Computed values

| crystal | symmetry | system | method | remark | result |
|---|---|---|---|---|---|
| 4H-silicon carbide | - | complex formed by a F interstitial defect and a F-on-C substitution (Fᵢ–F_C), 4H polytype, charge +1, spin 1/2, on the quasi-cubic site of C, about C1 symmetry, nucleus: F with 2 Si at 1.76 to 1.82 Å, part of the defect, 1.82 Å from the atom with the most spin | r²SCAN on HSE06 geometries | probably depends on the cell's size; in a test radical the isotropic part was over 25% off the all-electron value | isotropic ¹⁹F hyperfine coupling a 739 MHz; axial ¹⁹F hyperfine coupling b (A∥ = a + 2b) 6.68 MHz |
| gas-phase reaction ReCp(CO)2(thf) → ReCp(CO)2 + THF | - | thf: tetrahydrofuran | a collision-limit estimate on CCSD(T)//PBE0-D3(BJ) | not checked against measurements | log10 of an upper bound on the high-pressure rate constant in s⁻¹ (200 °C) 4.2; log10 of an upper bound on the high-pressure rate constant in s⁻¹ (300 °C) 6.8; log10 of an upper bound on the high-pressure rate constant in s⁻¹ (400 °C) 8.6 |
| polar orthorhombic (Pca21) ZrO2 with Ge on 12.5% of the cation sites, with the dopants clustered on neighbouring sites | - | stress-free, Zr28Ge4O64 cell | HSE | not checked against measurements; uncertain, as one strain is very soft | Hill bulk modulus 175 GPa; Hill shear modulus 80 GPa |
| Sb substituting for Si at the coincidence interface of C54 TiSi2(001) with Ru(0001) | - | interfacial solute concentration 1 atom per 0.79 nm², surface meshes matched 1:3, azimuthal rotation 29.9°, epitaxial strains in Ru of 2% and 1.4%, Miller indices for a < b < c | r²SCAN | this method missed its lab check; an idealized interface, with no sites tried inside the Ru; the conductor would break within itself first | Rice-Wang change in the work of separation per solute atom (negative if embrittling) (solute on the TiSi2 fracture surface) -1.54 eV; change in the work of separation per area (solute on the TiSi2 fracture surface) -0.31 J/m² |
| amorphous oxide of Ga and Zn in the atomic ratio 2:1 | - | O atom (bonded to 3 Ga; 3.11 Å from the defect) at interstitial H (charge -1; as a hydroxyl; nearest metals Ga at 2.5 Å, Ga at 2.5 Å, Zn at 2.9 Å, Ga at 3.0 Å and Ga at 3.2 Å) | r²SCAN | such values missed their lab check; a learned potential made the glass; metals trap two of the electrons, and in HSE06 such forms are almost never as stable as charge +1; includes a lasting rearrangement of the glass; the sign means little, as η is near 1 | quadrupole coupling C_Q of ¹⁷O -5.90 MHz; field-gradient asymmetry η 0.97 |
| reaction [Fe(H₂O)₆]³⁺ + C₃H₆NO₂⁻ ⇌ [Fe(C₃H₇NO₂)(OH)(H₂O)₄]²⁺ + H₂O in aqueous solution | - | ligand, in any protonation state: β-alaninate | r²SCAN-D4/SMD//B3LYP-D4 with 12 explicit outer waters | the same calculation in ωB97M-V/SMD missed its lab check; the method's mean absolute error on like measurements is 1.9 log units | log10 of the binding constant at 25 °C 12.0 |
| the gas-phase dissociative ionization e⁻ + Ta(NtBu)Br → TaBr⁺ + NtBu + 2 e⁻ | - | - | r²SCAN-D4//ωB97X-D3(BJ) | not checked against measurements; a ground state's spin is unsure | thermochemical threshold energy at 0 K 13.20 eV |
| amorphous WO3 with 4.1 OH per nm² (a model of tungsten's native oxide) | - | reaction aniline → C6H7N(H)* (in which the surface's O-H bond parts, with what it took from the surface in brackets), 1.46 nm² cell, gas at 10 Pa | transition-state theory on r²SCAN+rVV10 | this method missed its lab check on sticking probabilities; no saddle was found; one patch of a glass that a learned potential made; the product can fall back, so it assumes a further step that takes 1 s | log10 of the net rate per site in s⁻¹, ignoring competing reactions (150 °C) 0.5; log10 of the net rate per site in s⁻¹, ignoring competing reactions (250 °C) -2.2; log10 of the net rate per site in s⁻¹, ignoring competing reactions (350 °C) -4.1; log10 of the net rate per site in s⁻¹, ignoring competing reactions (450 °C) -5.4 |
| Rh(CH₃C(O)CHC(CH₂)O)(CO)₂* → Rh(CO)₂* + CH₃C(O)CHC(CH₂)O* on Rh(211) | - | - | harmonic transition-state theory on optB88-vdW//rev-vdW-DF2 | the same calculation in rev-vdW-DF2 missed its lab check on barriers; an earlier saddle may be higher | log10 of the forward rate constant in s⁻¹ (200 °C) 6.0; log10 of the forward rate constant in s⁻¹ (300 °C) 7.0; log10 of the forward rate constant in s⁻¹ (400 °C) 7.7; log10 of the backward rate constant in s⁻¹ (300 °C, per site at unit coverages) 5.8 |
| pristine W(110) | - | reaction Hf(MeCp)2Me(OMe) → C14H19HfO* + H* (by C-H scission; Hf(MeCp)2Me(OMe) = methoxo(methyl)bis(methylcyclopentadienyl)hafnium) at a full inhibitor layer of acetylacetone (enol) (bound by Hacac → C5H7O2* + ½ H2; 2.7 per nm²), 1.48 nm² supercell | r²SCAN+rVV10 | not checked against measurements | reaction energy (from the separated reactants to the adsorbed products) 0.06 eV |
| SiMe2Cl2 adsorbed on amorphous Al2O3 with 7.2 OH per nm² | - | coverage 0.90 per nm², reacted: split into SiC2H6Cl (on O) and Cl (unbound), 1 Si-Cl bond opened | rev-vdW-DF2//r²SCAN+rVV10 | not checked against measurements; one small patch, and a learned potential made the glass; the surface is metastable, as it has a lower form; other products may be lower | reactive adsorption energy from the gas (negative if exothermic) -1.31 eV |
| the aqueous cleavage of the Si-N bond of Si(OSiH3)(NH2)2-NHSiH3 (a cluster model of silicon oxynitride) by OH⁻ | - | 3 further explicit waters, etchant at 1 mol/L, associative path | PBE0-D3(BJ)/SMD//B3LYP-D4 | this method missed its lab check; in ωB97M-V/SMD it lies below a neighboring minimum, so is no barrier from that side | Gibbs energy of the third transition state relative to the separated reactants (Si-N breaks, 25 °C) 51.4 kJ/mol |
| monoclinic AuAl | No. 11 | at the r2SCAN equilibrium geometry, lattice constants ordered b < a < c | r²SCAN + spin-orbit coupling + Boltzmann transport with a constant mean free path | the same calculation in r2SCAN missed its lab check; a component's sign depends on the scattering that is assumed; so anisotropic that a polycrystal's value can lie far from the mean | ordinary weak-field Hall coefficient at 295 K (negative if electron-like) (averaged over directions) 0.570 ×10⁻¹⁰ m³/C |
| near-interface V_O at the cation-terminated In₀.₅Ga₀.₅As(001)/Al₂O₃ interface | - | 4.5 Å into the amorphous Al2O3 from interface 2, the lower cation-terminated (001) face of In0.5Ga0.5As against Al2O3, at a site bonded to 3 Al | r²SCAN | one site in one model; shallow levels aren't counted; a lower structure may be missing | stable charge across the gap of In0.5Ga0.5As 2 e |
| layered hexagonal (held flat) Al0.83Sc0.17N with In on 12.5% of the cation sites | - | stress-free, one quasi-random Al34Sc8In6N48 cell | r²SCAN+rVV10 | the same calculation in HSE06 missed its lab check | computed band gap (counting any defect levels) 2.63 eV |
| β-Si₃N₄(0001) bearing 6.0 NH₂ groups and 6.0 NH groups per nm² | - | reaction N-H* + Hf(MeCp)2Me(OMe) → N-Hf(MeCp)2(OMe)* + CH4 (first ligand exchange), 1.50 nm² surface cell | r²SCAN+rVV10 | this method missed its lab check on barriers | activation barrier (from the adsorbed state) 1.56 eV; transition-state energy (relative to the separated reactants) 0.79 eV; reverse barrier (from the adsorbed products) 2.13 eV; overall barrier (largest rise from any state to a later one, desorption included) 1.56 eV |